Computed values

DFT (PBEsol) gives Co₂Pd₆Ni(001) (space group Fmmm) (11.4 Å thick film) a work function of 5.01 eV.
DFT (PBEsol) gives substitutional Zn on the Ga site (site 1 of 3) in ordered In₀.₅Ga₀.₃₇₅Al₀.₁₂₅Sb (space group Pm) (1 out of 6) a substitution energy of 0.30 eV.
HISS predicts that MnNi₅Zn₆(001) (space group Immm) (5.6 Å thick film) has a work function of 4.42 eV.
MS-PBEl predicts that cesium magnesium bromide (CsMgBr₃) (space group P6₃/mmc) has a volume of 36.8 Å³/atom.
DD-r²SCANH gives substitutional Cl on the O site in scandium oxyfluoride (ScOF) (space group P4₁2₁2) (12.5% Cl-doped) a theoretical widest gap near the Fermi level of 5.652 eV, a theoretical gap between filled and empty levels of 1.790 eV, a net spin moment of the cell of 1 μB and a largest spin moment on one atom of 0.508 μB.
r²SCAN+rVV10 gives substitutional Bi on the Cr site in 2H-chromium disulfide (1 out of 8) (remark: doubtful: the moment doesn't fit the electron count, so bands are partly filled on this k-mesh) a net spin moment of the cell of 13.8 μB and a largest spin moment on one atom of 2.415 μB.
HSEsol predicts that the (010) surface of GeO2 (space group Pna21) (14.3 Å film) has an ionization energy of 9.19 eV.
hybrid DFT (HSE06) gives the (001) surface of CaNi4Ge6 (space group I-42m) (8.7 Å film) a work function of 4.51 eV.